## Ru(0001) (clean surface), reaction CoCp2 → Co(C5H5)* + C5H5* (CoCp2 = bis(cyclopentadienyl)cobalt) at a full inhibitor layer of acetic acid (bound by AcOH → C2H3O2* + ½ H2; 7.6 per nm²), 1.57 nm² cell, gas at 10 Pa
transition-state theory on r2SCAN+rVV10 results
remark: not checked against measurements; an inhibitor lifts off the surface, over an unknown barrier; from a constrained structure, not a true saddle; includes a rearrangement of the surface; the inhibitors move aside, over an unknown barrier; with estimated vibrations
log10 A (s⁻¹), reaction from the adsorbed state, 250 °C: 11.3
common logarithm of the forward reaction rate coefficient (per second, from the adsorbed state) at 250 °C: -34.9

## disordered RuO2 on Ru(0001) with an OH density of 3.8 nm⁻² (ruthenium native-oxide model), reaction C5H7O2* + H2 → Hacac + H* at a full inhibitor layer of acetylacetone (enol) (bound by Hacac + OH* → C5H7O2* + H2O; 2.5 per nm²), 1.57 nm² cell
r2SCAN+rVV10 results
remark: one patch of a glass that a learned potential made
H–O separation at the saddle point for the bond that forms: 1.93 Å
H-H separation in the transition state, bond broken in the reaction: 0.76 Å
smallest of the 3 scissile oxygen–ruthenium bond distances at the transition state: 2.10 Å
longest of the 3 scissile O–Ru bond lengths in the TS geometry: 3.00 Å
lower bound for the imaginary normal-mode frequency of the first-order saddle point: 361 cm^-1
ZPE correction to ETS (reference: separated reactants): 0.07 eV

## amorphous WO3 slab with a surface OH density of 4.1 per nm², modeling the native oxide on tungsten, reaction MoCl5 → MoCl4* + Cl* at a full inhibitor layer of trimethoxy(propyl)silane (bound by Si(nPr)(OMe)3 + H* → SiC5H13O2* + CH4O; 2.0 per nm²), less one molecule per cell,, 1.46 nm² cell, gas at 10 Pa
transition-state theory on optB88-vdW//r2SCAN+rVV10 results
remark: not checked against measurements; a higher saddle may lie on the way; in the adsorbed product the ligand only bridges to the surface; no saddle was found; one patch of a glass that a learned potential made; the product can fall back, so it assumes a further step that takes 1 s; the products lie above the transition state; with estimated vibrations
log10 of the net turnover frequency in s⁻¹ at 250 °C, neglecting competing reactions: -5.6
log10 of the net turnover frequency in s⁻¹ at 400 °C, neglecting competing reactions: -7.4
log10 of the net turnover frequency in s⁻¹ at 550 °C, neglecting competing reactions: -8.5

## silicon (100) surface, 2×1 dimer reconstruction, with one chlorine atom on each dimer atom, reaction Cl* + Hf(NEtMe)4 → NEtMe* + HfCl(NEtMe)3 (Hf(NEtMe)4 = tetrakis(ethylmethylamido)hafnium), 1.18 nm² cell, gas at 10 Pa
transition-state theory on rev-vdW-DF2//r2SCAN+rVV10 results
remark: this method missed its lab check on sticking probabilities; a lower path may exist; an electron probably moves on adsorption; crowded by its periodic images
Arrhenius activation energy referenced to the adsorbed state at 250 °C: 1.36 eV
common logarithm of the forward reaction rate coefficient (per second, from the adsorbed state) at 250 °C: -2.7

## pristine tetragonal W2N(001) adopting the β-Mo2N structure, reaction Ru(EtCp)2 → C14H17Ru* + H* (by C-H scission, with the H going to the surface's N; Ru(EtCp)2 = bis(ethylcyclopentadienyl)ruthenium), 1.46 nm² cell
r2SCAN+rVV10 results
remark: this method missed its lab check on barriers; crowded by its periodic images; the slab has a lower form
TS energy relative to separated reactants: -2.60 eV

## F-terminated amorphous HfO2 (6.7 F nm⁻²), reaction F* + Hf(MeCp)2Me(OMe) → Me* + Hf(MeCp)2F(OMe) (Hf(MeCp)2Me(OMe) = methoxo(methyl)bis(methylcyclopentadienyl)hafnium), 1.19 nm² cell, gas at 10 Pa
transition-state theory on HSE06-D3(BJ)//r2SCAN+rVV10 results
remark: r2SCAN+rVV10 missed its lab check on sticking probabilities; a lower path may exist; one patch of a glass that a learned potential made; the slab has a lower form; with estimated vibrations
log10 of the net turnover frequency in s⁻¹ at 150 °C, neglecting competing reactions: -7.4
log10 of the net turnover frequency in s⁻¹ at 250 °C, neglecting competing reactions: -3.2
log10 of the net turnover frequency in s⁻¹ at 350 °C, neglecting competing reactions: -0.6
log10 of the net turnover frequency in s⁻¹ at 450 °C, neglecting competing reactions: -0.4

## amorphous Si3N4 surface with 4.3 NH2 nm⁻² and 4.3 NH nm⁻², reaction [C2H4S2]H* + Hf(NMe2)4 → [C2H4S2]Hf(NMe2)3* + HNMe2 (Hf(NMe2)4 = tetrakis(dimethylamido)hafnium) at a full inhibitor layer of 1,2-ethanedithiol (bound by ethanedithiol + NH2* → C2H5S2* + NH3; 3.4 per nm²), less one molecule per cell,, 1.16 nm² cell, gas at 10 Pa
transition-state theory on HSE06-D3(BJ)//r2SCAN+rVV10 results
remark: not checked against measurements; its edge-sharing tetrahedra may be unusually reactive; one patch of a glass that a learned potential made; the reference layer relaxed to a lower form; the slab has a lower form; with estimated vibrations
Arrhenius activation energy referenced to the adsorbed state at 250 °C: 0.26 eV
common logarithm of the forward reaction rate coefficient (per second, from the adsorbed state) at 250 °C: 10.6
log10 of the back-reaction rate constant in s⁻¹ at 250 °C: 7.1
log10 of the probability of reaction per gas-surface collision at 250 °C: -0.7

## hydroxylated (0001) surface of hexagonal La2O3 with 10.0 OH groups per nm², reaction MoF6 → MoF5* + F*, 1.20 nm² cell, gas at 10 Pa
transition-state theory on rev-vdW-DF2//r2SCAN+rVV10 results
remark: this method missed its lab check on sticking probabilities; other bonds change too; the slab has a lower form; the surface has many forms, and lower ones may exist
log10 of the back-reaction rate constant in s⁻¹ at 250 °C: 4.8

## AlN(0001), with NH2 on three in four of the top Al atoms and NH3 on the rest, carrying the product of Mo(MeCp)(CO)2(NO) → Mo(MeCp)(CO)(NO)* + CO, H2 adsorbed, 1.00 nm² cell
r2SCAN+rVV10 results
remark: the polar slab has an unscreened field
change in the cell's dipole moment on adsorption (positive if its positive end points outward): -0.02 e Å
ΔE_ZPE of adsorption: 0.05 eV
harmonic-limit adsorption entropy at 250 °C, 1 bar: -67 J/(mol K)

## Pt(111) (clean surface), reaction MoO2Cl2 → MoO2Cl* + Cl* at a full inhibitor layer of acetic acid (bound by AcOH → C2H3O2* + ½ H2; 7.2 per nm²), less one molecule per cell,, 1.67 nm² cell
optB88-vdW//r2SCAN+rVV10 results
remark: not checked against measurements; an inhibitor lifts off the surface, over an unknown barrier; includes a rearrangement of the surface; the inhibitors move aside, over an unknown barrier; the top may be a constrained point on the way into the layer
TS energy relative to separated reactants: -0.56 eV
ΔETS, inhibited minus uninhibited surface, each at its best site: 0.55 eV

## bare W(110), (cyclopentadienyl)tris(dimethylamido)zirconium adsorbed on a full inhibitor layer of (dimethylamino)trimethylsilane (bound by SiMe3(NMe2) → SiC5H14N* + ½ H2; 2.0 per nm²), 1.48 nm² cell, gas at 10 Pa
transition-state theory on r2SCAN+rVV10 results
remark: not checked against measurements; with estimated vibrations
lg θeq for molecular adsorption at 250 °C, with no reactions considered: -8.6

## TiN(111) with a full monolayer of O at the next-layer N lattice sites and 1/3 ML H bonded to O, reaction O-[C6H11]* + HfCl4 → O-HfCl3* + [C6H11]Cl at a full inhibitor layer of 3-hexyne (bound by hexyne + H* → C6H11*; 3.1 per nm²), 1.62 nm² cell, gas at 10 Pa
transition-state theory on rev-vdW-DF2//r2SCAN+rVV10 results
remark: not checked against measurements; from a constrained structure, not a true saddle; with estimated vibrations
common logarithm of the forward reaction rate coefficient (per second, from the adsorbed state) at 250 °C: -31.4

## (2×1)-reconstructed Si(100) with each dimer atom capped by a single Cl compared with amorphous SiO2 bearing 4.1 OH/nm², initial uptake of Si3H8 with no inhibitor, precursor at 10 Pa
transition-state theory on r2SCAN+rVV10 (no better than guessing on published processes) results
remark: this method missed its lab check on sticking probabilities; first steps on ideal surfaces, not a film's selectivity; one patch of a glass that a learned potential made; the limits are for a further step that takes 1 s or no time; the slab has a lower form; this approach missed its lab check on selectivity; uptake on Cl-terminated Si is rough
log10(uptake rate on Cl-terminated Si / uptake rate on SiO2) at 400 °C (lower bound): -4.3
log10(uptake rate on Cl-terminated Si / uptake rate on SiO2) at 500 °C (lower bound): -3.8
log10(uptake rate on Cl-terminated Si / uptake rate on SiO2) at 600 °C (lower bound): -3.4
upper limit on the base-10 logarithm of the ratio of precursor uptake rates on chlorine-passivated silicon versus SiO2 at 400 °C: -3.1
upper limit on the base-10 logarithm of the ratio of precursor uptake rates on chlorine-passivated silicon versus SiO2 at 500 °C: -2.6
upper limit on the base-10 logarithm of the ratio of precursor uptake rates on chlorine-passivated silicon versus SiO2 at 600 °C: -2.2

## bare Cu(111), reaction Hf(NMe2)4 → Hf(NMe2)3* + NMe2* (Hf(NMe2)4 = tetrakis(dimethylamido)hafnium) at a full inhibitor layer of butyltrihydroxysilane (bound by Si(nBu)(OH)3 → SiC4H11O3* + ½ H2; 5.4 per nm²), less one molecule per cell,, 1.48 nm² cell, gas at 10 Pa
transition-state theory on rev-vdW-DF2//r2SCAN+rVV10 results
remark: not checked against measurements; a surface atom is drawn up, over an unknown barrier; from a constrained structure, not a true saddle; the inhibitors move aside, over an unknown barrier; the reference layer relaxed to a lower form; with estimated vibrations
common logarithm of the forward reaction rate coefficient (per second, from the adsorbed state) at 250 °C: -28.0

## amorphous MoO3 slab with a surface OH density of 4.1 per nm², modeling the native oxide on molybdenum, reaction O-[C4H12NSi]* + MoCl5 → O-MoCl4* + [C4H12NSi]Cl at a full inhibitor layer of bis(dimethylamino)dimethylsilane (bound by SiMe2(NMe2)2 + H* → SiC4H12N* + C2H7N; 2.0 per nm²), 1.46 nm² cell, gas at 10 Pa
transition-state theory on HSE06-D3(BJ)//r2SCAN+rVV10 results
remark: not checked against measurements; a structure isn't fully relaxed; one patch of a glass that a learned potential made; with estimated vibrations
log10 of the net turnover frequency in s⁻¹ at 250 °C, neglecting competing reactions: -1.5
log10 of the net turnover frequency in s⁻¹ at 400 °C, neglecting competing reactions: -1.5
log10 of the net turnover frequency in s⁻¹ at 550 °C, neglecting competing reactions: -1.4

## bare Co(0001), reaction C4H7O* + H2O → butanal + OH* at a full inhibitor layer of butanal (bound by butanal → C4H7O* + ½ H2; 6.1 per nm²), 1.47 nm² cell
optB88-vdW//r2SCAN+rVV10 results
remark: r2SCAN+rVV10 missed its lab check on layers' densities and losses; other bonds change too
ΔE_rxn (separated reactants → separated products): 1.04 eV
reaction energy for desorption of the gaseous product: 0.20 eV

## a-Si2N2O (NH2: 1.7 nm⁻², OH: 3.4 nm⁻², NH: 3.4 nm⁻²), (1-ethyl-1,4-cyclohexadiene)(ethylbenzene)ruthenium adsorbed, 1.18 nm² cell
transition-state theory on rev-vdW-DF2//r2SCAN+rVV10 results
remark: not checked against measurements; one patch of a glass that a learned potential made; the slab has a lower form
Arrhenius activation energy of molecular desorption at 250 °C: 0.72 eV
log10 of the molecular desorption rate constant in s⁻¹ at 150 °C: 9.6
log10 of the molecular desorption rate constant in s⁻¹ at 250 °C: 11.3
log10 of the molecular desorption rate constant in s⁻¹ at 350 °C: 12.4
log10 of the molecular desorption rate constant in s⁻¹ at 450 °C: 13.2

## amorphous SiO2 with 4.1 OH per nm², reaction C4H7O2* + H2O → nPrCOOH + OH* at a full inhibitor layer of butanoic acid (bound by nPrCOOH + OH* → C4H7O2* + H2O; 3.4 per nm²), 1.45 nm² cell, gas at 10 Pa
transition-state theory on optB88-vdW//r2SCAN+rVV10 results
remark: r2SCAN+rVV10 missed its lab check on layers' densities and losses; a higher saddle may lie on the way; one patch of a glass that a learned potential made; the slab has a lower form
Arrhenius activation energy referenced to the adsorbed state at 250 °C: 0.87 eV
common logarithm of the forward reaction rate coefficient (per second, from the adsorbed state) at 250 °C: 3.7
log10 of the back-reaction rate constant in s⁻¹ at 250 °C: 1.9
log10 of the probability of reaction per gas-surface collision at 250 °C: -8.6

## pristine cubic TaN(100), distorted, reaction HfCp(OMe)3 → C8H13HfO3* + H* (by C-H scission, with the H going to the surface's N; HfCp(OMe)3 = (cyclopentadienyl)trimethoxohafnium), 1.54 nm² cell
r2SCAN+rVV10 results
remark: not checked against measurements; a structure isn't fully relaxed; the ideal slab's distortion is peculiar to this cell
reaction energy from the separated reactants to the adsorbed products, with the surface annealed: -4.05 eV

## amorphous TiO2 with 4.1 OH per nm² after RuCpEt(CO)2 chemisorption by O-H* + RuCpEt(CO)2 → O-Ru(C5H5)(CO)2* + C2H6, reaction Ru(C5H5)(CO)2* + H2 → RuH(C5H5)(CO)2* + H* (with that H on an atom that held the fragment), 1.46 nm² cell
ωB97M-V//r2SCAN+rVV10 results
remark: not checked against measurements; one patch of a glass that a learned potential made
activation barrier relative to the adsorbed state: 1.26 eV
TS energy relative to separated reactants: 1.14 eV

## w-CoO(0001) with a bridging OH density of 5.7 × 10¹⁴ cm⁻² (Co native oxide model), reaction Si(nPr)(OMe)3 → Si(nPr)(OMe)2* + OMe* (Si(nPr)(OMe)3 = trimethoxy(propyl)silane), 1.40 nm² cell
r2SCAN+rVV10 results
remark: not checked against measurements
reaction energy from the separated reactants to the adsorbed products, with the surface annealed: -2.13 eV

## wurtzite ZnO(0001) surface hydroxylated with 5.6 OH/nm² at bridging sites, tetrakis(dimethylamido)hafnium adsorbed on a full inhibitor layer of aniline (bound by aniline + OH* → C6H6N* + H2O; 4.9 per nm²), 1.44 nm² cell, gas at 10 Pa
transition-state theory on optB88-vdW//r2SCAN+rVV10 results
remark: not checked against measurements; the polar slab has an unscreened field; with estimated vibrations
lg θeq for molecular adsorption at 250 °C, with no reactions considered: -7.7

## bare TiC(100) surface, reaction Ru(dmbd)(CO)3 → C9H9O3Ru* + H* (by C-H scission; Ru(dmbd)(CO)3 = tricarbonyl(2,3-dimethylbutadiene)ruthenium), 1.21 nm² cell
rev-vdW-DF2//r2SCAN+rVV10 results
remark: r2SCAN+rVV10 missed its lab check on barriers
activation barrier relative to the adsorbed state: 1.42 eV
TS energy relative to separated reactants: -0.37 eV